Calculated properties

Within r2SCAN, an O atom (bonded to 2 In and 1 Ga; 3.26 Å from the defect) at an O vacancy holding one H (charge +1; as H on metal; the missing O was bonded to 3 In and 1 Ga; nearest metals In at 2.3 Å, In at 2.4 Å, Ga at 2.4 Å, In at 2.5 Å and Ga at 2.8 Å) in amorphous phase of In-Ga-Zn-O with 2:3:1 cation stoichiometry (remark: such values missed their lab check; a learned potential made the glass) is found to have a quadrupole coupling C_Q of ¹⁷O of 5.13 MHz and a field-gradient asymmetry η of 0.38.
An O atom (bonded to 1 In, 1 Ga and 2 Zn; 3.39 Å from the defect) at interstitial H (charge -1; as H on metal; nearest metals Zn at 1.6 Å, Zn at 1.7 Å, Zn at 2.9 Å, Zn at 3.1 Å and Zn at 3.2 Å) in amorphous In-Ga-Zn oxide (In:Ga:Zn = 1:3:6) was studied in r2SCAN (remark: such values missed their lab check; a learned potential made the glass; usually not the lowest form at this charge; includes a lasting rearrangement of the glass), where its quadrupole coupling C_Q of ¹⁷O equals -1.78 MHz and its field-gradient asymmetry η equals 0.26.
An O atom (bonded to 3 In; 3.25 Å from the defect) at interstitial H (charge +1; as a hydroxyl; nearest metals Ga at 2.5 Å, In at 2.6 Å, In at 2.8 Å, In at 3.1 Å and In at 3.3 Å) in amorphous phase of In-Ga-Zn-O with 3:2:1 cation stoichiometry was studied in r2SCAN (remark: such values missed their lab check; a learned potential made the glass), where its quadrupole coupling C_Q of ¹⁷O equals 5.77 MHz and its field-gradient asymmetry η equals 0.42.
An O atom (bonded to 3 In and 1 Zn; 3.00 Å from the defect) at an O vacancy (charge 0; the missing O was bonded to 3 In and 2 Zn; nearest metals In at 1.5 Å, In at 2.3 Å, In at 2.4 Å, Zn at 2.4 Å and Zn at 2.5 Å) in amorphous In-Ga-Zn oxide (In:Ga:Zn = 4:1:1) was studied in HSE06 on r²SCAN geometries (remark: such values missed their lab check; a learned potential made the glass), where its quadrupole coupling C_Q of ¹⁷O equals -1.87 MHz.
An O atom (bonded to 2 In and 2 Zn; 2.61 Å from the defect) at interstitial H (charge -1; as a hydroxyl; nearest metals Zn at 2.4 Å, Zn at 2.7 Å, Zn at 2.7 Å, In at 2.8 Å and In at 2.9 Å) in In-Zn-O in the amorphous phase (In:Zn at. ratio 1:3) was studied in r2SCAN (remark: such values missed their lab check; a learned potential made the glass; it may ionize in a larger cell; metals trap two of the electrons, and in HSE06 such forms are almost never as stable as charge +1; includes a lasting rearrangement of the glass), where its quadrupole coupling C_Q of ¹⁷O equals 2.76 MHz and its field-gradient asymmetry η equals 0.35.
Within LAK on r²SCAN geometries, an O atom (bonded to 3 In and 1 Zn; 2.83 Å from the defect) at an O vacancy holding one H (charge +1; as H on metal; the missing O was bonded to 3 In and 1 Ga; nearest metals Ga at 1.8 Å, In at 2.2 Å, In at 2.5 Å, In at 2.8 Å and In at 3.6 Å) in amorphous phase of In-Ga-Zn-O with 10:1:1 cation stoichiometry (remark: such values missed their lab check; a learned potential made the glass; the structure isn't a minimum in HSE06) is found to have a quadrupole coupling C_Q of ¹⁷O of 3.30 MHz.
Within LAK on r²SCAN geometries, an O atom (bonded to 1 Ga and 2 Zn; 3.53 Å from the defect) at interstitial H (charge -1; as a hydroxyl; nearest metals Ga at 2.4 Å, Zn at 2.5 Å, Zn at 2.5 Å, Zn at 2.7 Å and Zn at 2.7 Å) in amorphous Ga-Zn oxide (Ga:Zn = 1:2) (remark: such values missed their lab check; a learned potential made the glass; metals trap two of the electrons, and in HSE06 such forms are almost never as stable as charge +1; includes a lasting rearrangement of the glass) is found to have a quadrupole coupling C_Q of ¹⁷O of 3.74 MHz.
Within HSE06 on r²SCAN geometries, an O atom (bonded to 3 Ga at 1.84 to 2.10 Å) in In-Ga-O in the amorphous phase (In:Ga at. ratio 1:2) (defect-free, quenched sample 5) (remark: such values missed their lab check; a learned potential made the glass) is found to have a quadrupole coupling C_Q of ¹⁷O of 5.32 MHz.
An O atom (bonded to 1 In and 3 Zn; to 2 In and 2 Zn without the defect; 2.58 Å from the defect) at an O vacancy (charge +2; the missing O was bonded to 2 In and 2 Zn; nearest metals Zn at 2.3 Å, Zn at 2.3 Å, In at 2.7 Å, In at 3.0 Å and Zn at 3.0 Å) in In-Zn-O in the amorphous phase (In:Zn at. ratio 1:2) was studied in r2SCAN (remark: such values missed their lab check; a learned potential made the glass), where its quadrupole coupling C_Q of ¹⁷O equals 1.85 MHz and its field-gradient asymmetry η equals 0.76.
An O atom (bonded to 4 In; 3.86 Å from the defect) at an O vacancy (charge +2; the missing O was bonded to 4 In; nearest metals In at 2.2 Å, In at 2.4 Å, In at 2.7 Å, In at 2.7 Å and In at 3.3 Å) in In-Ga-O in the amorphous phase (In:Ga at. ratio 3:1) was studied in HSE06 on r²SCAN geometries (remark: such values missed their lab check; a learned potential made the glass; includes a lasting rearrangement of the glass), where its quadrupole coupling C_Q of ¹⁷O equals 3.10 MHz.
An O atom (bonded to 3 In and 1 Zn; 3.89 Å from the defect) at an O vacancy with one H 2.7 Å away (charge -1; as H on metal; the missing O was bonded to 1 In and 3 Zn; the metals nearest to the vacant site are Zn at 1.6 Å, Zn at 1.8 Å, In at 2.0 Å, Zn at 2.2 Å and Zn at 3.1 Å) in amorphous phase of In-Ga-Zn-O with 5:1:6 cation stoichiometry was studied in LAK on r²SCAN geometries (remark: such values missed their lab check; a learned potential made the glass; it may ionize in a larger cell; metals trap two of the electrons, and in HSE06 such forms are almost never as stable as charge +1), where its quadrupole coupling C_Q of ¹⁷O equals -1.66 MHz.
Within HSE06 on r²SCAN geometries, an O atom (bonded to 3 In; 3.28 Å from the defect) at an O vacancy holding two H (charge +2; as one H on metal and a hydroxyl; the missing O was bonded to 3 In; nearest metals In at 2.2 Å, In at 2.3 Å, In at 2.4 Å, In at 3.2 Å and In at 3.2 Å) in am-In2O3 (remark: such values missed their lab check; a learned potential made the glass) is found to have a quadrupole coupling C_Q of ¹⁷O of 3.09 MHz.
An O atom (bonded to 3 In; 3.91 Å from the defect) at interstitial H (charge -1; as a hydroxyl; nearest metals In at 2.7 Å, In at 2.7 Å, In at 2.9 Å, In at 3.3 Å and In at 3.3 Å) in In-Zn-O in the amorphous phase (In:Zn at. ratio 5:1) was studied in LAK on r²SCAN geometries (remark: such values missed their lab check; a learned potential made the glass; metals trap two of the electrons, and in HSE06 such forms are almost never as stable as charge +1; includes a lasting rearrangement of the glass), where its quadrupole coupling C_Q of ¹⁷O equals 4.60 MHz.
Within LAK on r²SCAN geometries, an O atom (bonded to 2 Ga and 2 Zn; 3.05 Å from the defect) at interstitial H (charge -1; as a hydroxyl; nearest metals Ga at 2.4 Å, Ga at 2.6 Å, Zn at 2.7 Å, Ga at 2.8 Å and In at 3.0 Å) in amorphous phase of In-Ga-Zn-O with 1:4:1 cation stoichiometry (remark: such values missed their lab check; a learned potential made the glass; it may ionize in a larger cell; metals trap two of the electrons, and in HSE06 such forms are almost never as stable as charge +1) is found to have a quadrupole coupling C_Q of ¹⁷O of 1.36 MHz.
Within LAK on r²SCAN geometries, an O atom (bonded to 2 In and 1 Ga; 2.55 Å from the defect) at an O vacancy holding one H (charge -1; as H on metal; the missing O was bonded to 2 In and 1 Ga; nearest metals In at 1.8 Å, In at 1.8 Å, Ga at 2.1 Å, In at 3.1 Å and Ga at 3.2 Å) in amorphous phase of In-Ga-Zn-O with 4:2:3 cation stoichiometry (remark: such values missed their lab check; a learned potential made the glass; it may ionize in a larger cell; metals trap two of the electrons, and in HSE06 such forms are almost never as stable as charge +1) is found to have a quadrupole coupling C_Q of ¹⁷O of 3.76 MHz.
An O atom (bonded to 1 Ga and 2 Zn; 3.16 Å from the defect) at an O vacancy (charge +2; the missing O was bonded to 3 Ga; nearest metals Ga at 1.9 Å, Ga at 1.9 Å, Ga at 2.1 Å, Ga at 3.2 Å and Zn at 3.5 Å) in Ga-Zn-O in the amorphous phase (Ga:Zn at. ratio 2:1) was studied in HSE06 on r²SCAN geometries (remark: such values missed their lab check; a learned potential made the glass; includes a lasting rearrangement of the glass), where its quadrupole coupling C_Q of ¹⁷O equals 5.59 MHz.
An O atom (bonded to 3 Ga at 1.87 to 1.93 Å) in Ga-Zn-O in the amorphous phase (Ga:Zn at. ratio 5:1) (defect-free, quenched sample 7) was studied in r2SCAN (remark: such values missed their lab check; a learned potential made the glass), where its quadrupole coupling C_Q of ¹⁷O equals 5.62 MHz and its field-gradient asymmetry η equals 0.28.
Within HSE06 on r²SCAN geometries, an O atom (bonded to 2 In and 1 Ga; 3.18 Å from the defect) at an O vacancy (charge 0; the missing O was bonded to 2 In and 2 Ga; nearest metals In at 2.0 Å, Ga at 2.0 Å, Ga at 2.4 Å, In at 2.9 Å and In at 3.4 Å) in In-Ga-O in the amorphous phase (In:Ga at. ratio 1:1) (remark: such values missed their lab check; a learned potential made the glass) is found to have a quadrupole coupling C_Q of ¹⁷O of 5.72 MHz.
Within HSE06 on r²SCAN geometries, an O atom (bonded to 1 In and 2 Ga; 2.96 Å from the defect) at an O vacancy holding one H (charge +1; as H on metal; the missing O was bonded to 3 Ga; nearest metals Ga at 1.9 Å, Ga at 2.1 Å, Ga at 2.4 Å, Ga at 3.4 Å and Ga at 3.6 Å) in amorphous In-Ga oxide (In:Ga = 1:5) (remark: such values missed their lab check; a learned potential made the glass; includes a lasting rearrangement of the glass) is found to have a quadrupole coupling C_Q of ¹⁷O of 4.38 MHz.
Within LAK on r²SCAN geometries, an O atom (bonded to 3 In and 1 Zn; 3.64 Å from the defect) at interstitial H (charge +1; as a hydroxyl; nearest metals In at 2.5 Å, In at 2.5 Å, Ga at 2.5 Å, Ga at 2.5 Å and In at 2.9 Å) in amorphous phase of In-Ga-Zn-O with 2:1:1 cation stoichiometry (remark: such values missed their lab check; a learned potential made the glass) is found to have a quadrupole coupling C_Q of ¹⁷O of -2.10 MHz.
Within HSE06 on r²SCAN geometries, an O atom (bonded to 2 Ga and 2 Zn; 3.92 Å from the defect) at interstitial H (charge -1; as a hydroxyl; nearest metals Zn at 2.4 Å, Zn at 2.4 Å, Zn at 2.6 Å, Zn at 2.7 Å and Zn at 3.2 Å) in Ga-Zn-O in the amorphous phase (Ga:Zn at. ratio 1:1) (remark: such values missed their lab check; a learned potential made the glass; metals trap two of the electrons; includes a lasting rearrangement of the glass) is found to have a quadrupole coupling C_Q of ¹⁷O of -2.57 MHz.
An O atom (bonded to 1 In and 3 Zn; to 2 In and 2 Zn without the defect; 2.80 Å from the defect) at an O vacancy holding one H (charge -1; as H on metal; the missing O was bonded to 2 In and 1 Zn; nearest metals In at 1.7 Å, Zn at 1.8 Å, In at 2.6 Å, Zn at 2.8 Å and In at 3.0 Å) in In-Zn-O in the amorphous phase (In:Zn at. ratio 1:5) was studied in HSE06 on r²SCAN geometries (remark: such values missed their lab check; a learned potential made the glass; it may ionize in a larger cell; metals trap two of the electrons, and in HSE06 such forms are almost never as stable as charge +1), where its quadrupole coupling C_Q of ¹⁷O equals 2.26 MHz.
Within HSE06 on r²SCAN geometries, an O atom (bonded to 3 In and 1 Zn; 3.13 Å from the defect) at an O vacancy (charge +2; the missing O was bonded to 1 In, 1 Ga and 1 Zn; nearest metals In at 2.1 Å, Ga at 2.4 Å, Zn at 2.7 Å, Ga at 3.6 Å and Ga at 3.7 Å) in amorphous InGaZnO4 (cooled at 3 K/ps) (remark: such values missed their lab check; a learned potential made the glass; includes a lasting rearrangement of the glass; the sign means little, as η is near 1) is found to have a quadrupole coupling C_Q of ¹⁷O of -3.17 MHz.
Within HSE06 on r²SCAN geometries, an O atom (bonded to 1 In, 2 Ga and 1 Zn at 1.96 to 2.16 Å) in amorphous phase of In-Ga-Zn-O with 1:3:2 cation stoichiometry (defect-free, quenched sample 8) (remark: such values missed their lab check; a learned potential made the glass) is found to have a quadrupole coupling C_Q of ¹⁷O of -3.13 MHz.
Within HSE06 on r²SCAN geometries, an O atom (bonded to 2 In and 1 Ga; 3.06 Å from the defect) at interstitial H (charge +1; as a hydroxyl; nearest metals Ga at 2.5 Å, In at 2.7 Å, In at 2.8 Å, Ga at 3.1 Å and In at 3.1 Å) in In-Ga-O in the amorphous phase (In:Ga at. ratio 2:1) (remark: such values missed their lab check; a learned potential made the glass; includes a lasting rearrangement of the glass) is found to have a quadrupole coupling C_Q of ¹⁷O of 4.82 MHz.
An O atom (neighbours Zn at 1.92 Å (which has 4 O), Zn at 2.02 Å (4 O), In at 2.16 Å (5 O), Zn at 2.16 Å (4 O); 2.25 Å from the defect) at an O vacancy (charge 0; the missing O was bonded to 3 In and 1 Zn; nearest metals In at 1.9 Å, Zn at 2.3 Å, In at 2.4 Å, In at 2.5 Å and Zn at 2.8 Å) in amorphous In-Ga-Zn oxide (In:Ga:Zn = 2:1:3) was studied in LAK on r²SCAN geometries (remark: such values missed their lab check; a learned potential made the glass; it may ionize in a larger cell), where its quadrupole coupling C_Q of ¹⁷O equals 1.69 MHz and its field-gradient asymmetry η equals 0.11.
An O atom (bonded to 2 Ga and 1 Zn; 3.52 Å from the defect) at interstitial H (charge -1; as a hydroxyl; nearest metals Zn at 2.5 Å, Zn at 2.5 Å, Zn at 2.8 Å, Zn at 2.9 Å and Ga at 3.0 Å) in amorphous Ga-Zn oxide (Ga:Zn = 1:5) was studied in r2SCAN (remark: such values missed their lab check; a learned potential made the glass; metals trap two of the electrons, and in HSE06 such forms are almost never as stable as charge +1; includes a lasting rearrangement of the glass), where its quadrupole coupling C_Q of ¹⁷O equals 5.12 MHz and its field-gradient asymmetry η equals 0.23.
Within HSE06 on r²SCAN geometries, an O atom (bonded to 1 In, 1 Ga and 2 Zn; 3.50 Å from the defect) at an O vacancy with one H 3.6 Å away (charge -1; as H on metal; the missing O was bonded to 2 In and 2 Zn; the metals nearest to the vacant site are In at 1.8 Å, In at 2.1 Å, Zn at 2.3 Å, Zn at 2.4 Å and In at 3.5 Å) in amorphous phase of In-Ga-Zn-O with 1:1:4 cation stoichiometry (remark: such values missed their lab check; a learned potential made the glass; it may ionize in a larger cell; metals trap two of the electrons, and in HSE06 such forms are almost never as stable as charge +1) is found to have a quadrupole coupling C_Q of ¹⁷O of 2.69 MHz.
An O atom (of a hydroxyl; neighbours In at 2.16 Å (which has 5 O), In at 2.24 Å (5 O), In at 2.65 Å (5 O); H at 0.974 Å; 0.97 Å from the defect) at an O vacancy holding two H (charge +2; as one H on metal and a hydroxyl; the missing O was bonded to 2 In, 1 Ga and 1 Zn; nearest metals Zn at 2.0 Å, In at 2.2 Å, In at 2.3 Å, Ga at 2.5 Å and In at 3.4 Å) in amorphous phase of In-Ga-Zn-O with 1:2:1 cation stoichiometry was studied in LAK on r²SCAN geometries (remark: such values missed their lab check; a learned potential made the glass), where its quadrupole coupling C_Q of ¹⁷O equals -6.13 MHz and its field-gradient asymmetry η equals 0.69.
Within HSE06 on r²SCAN geometries, an O atom (bonded to 3 In; 3.98 Å from the defect) at an O vacancy (charge 0; the missing O was bonded to 2 In and 2 Zn; nearest metals Zn at 1.5 Å, In at 1.9 Å, In at 2.3 Å, Zn at 2.3 Å and Zn at 3.5 Å) in amorphous phase of In-Ga-Zn-O with 3:1:1 cation stoichiometry (remark: such values missed their lab check; a learned potential made the glass; it may ionize in a larger cell) is found to have a quadrupole coupling C_Q of ¹⁷O of 5.87 MHz.
An O atom (bonded to 4 In; 4.00 Å from the defect) at an O vacancy holding one H (charge +1; as H on metal; the missing O was bonded to 3 In and 1 Zn; nearest metals In at 2.3 Å, In at 2.4 Å, In at 2.4 Å, Zn at 2.7 Å and In at 2.9 Å) in In-Zn-O in the amorphous phase (In:Zn at. ratio 2:1) was studied in HSE06 on r²SCAN geometries (remark: such values missed their lab check; a learned potential made the glass; the structure isn't a minimum in HSE06; includes a lasting rearrangement of the glass), where its quadrupole coupling C_Q of ¹⁷O equals -3.75 MHz.